Computed values

| Crystal | Symmetry | Case | Method | Remark | Result |
|---|---|---|---|---|---|
| beta-Ga<sub>2</sub>O<sub>3</sub> | C2/m | pair made of Ga-site Sn and a vacancy on the O sublattice (Sn<sub>Ga</sub>–V<sub>O</sub>), on the 6-fold O-coordinated Ga site (mean Ga–O 2.00 Å) and the 4-fold Ga-coordinated O site (mean O–Ga 2.01 Å), magnetic moment 1 μB in the +2 charge state and 0 μB in the +1 state, metastable configuration for charges +2 and +1 | DD-r²SCAN | one charge is never the lowest (negative U); the pair isn't bound at some charges; such barriers missed their lab check, and real ones can be far lower | Marcus capture barrier (electron capture at charge +2) 0.17 eV |
| reaction Ni(CH2CHCH2)(Cp)* → Ni(Cp)* + CH2CHCH2* on Si-terminated NiSi2(111) precovered with 5.2 I per nm² | - | 1.15 nm² surface supercell | optB88-vdW//rev-vdW-DF2 | the same calculation in rev-vdW-DF2 missed its lab check on clean surfaces' barriers | activation barrier from the adsorbed reactant 0.66 eV |
| cubic Dy<sub>2</sub>O<sub>3</sub> | - | Ag in an interstitial position (Ag<sub>i</sub>) | r²SCAN | the spin is unsure; a lower state may be missing; the guest may have taken a host atom's site | unpaired electrons (charge -1) 0.0 |
| lone Sb adatom on an octahedrally coordinated (1T) SnS<sub>2</sub> monolayer | - | - | GGA-PBEsol | not checked against measurements | adsorption energy from the free atom (negative if bound) -1.552 eV |